Calculated properties

ordered In0.5Al0.5Sb in R3m, V(Al)^0, cell size N_atoms = 28 by r2SCAN -> average outward displacement of the defect's nearest neighbors -0.210 Å, largest displacement magnitude among host-lattice atoms 0.566 Å
AlBGa3In3N8 in Cm by GFN1-xTB (tight binding) -> cell volume per atom 13.4 Å3/atom
yttrium orthotantalate in P2_1/c, (010) face, 9.9-Å-thick slab by revTPSS -> calculated band gap 3.73 eV [measured: bulk YTaO4 (phase not stated): optical gap = 5.1 eV (absorbance spectrum)]
gallium monosulfide, In(Ga) in a sheet, on 1 of 18 sublattice sites by PBE -> substitutional energy 0.33 eV
body-centered cubic molybdenum, (110) face, 6.6-Å-thick slab by LDA -> calculated band gap 0.00 eV [measured: bulk Mo (Im-3m): band gap = 0 eV (a metal, no gap)]
β-trisilicon tetranitride, (0001) face, 5.9-Å-thick slab by PBE+D3(BJ) -> E_surf 2.97 J m-2 [measured: Si3N4 (phase not stated): mean surface energy = 1.8 J/m² (clean powder)]
CInTi2 in P6_3/mmc by r2SCAN -> density of states within about 0.4 eV of the Fermi energy 0.340 states/eV per atom
In2CS in R3m, As substituting for C, 25% As by PBEsol -> calculated gap between the highest occupied and lowest unoccupied levels 0.000 eV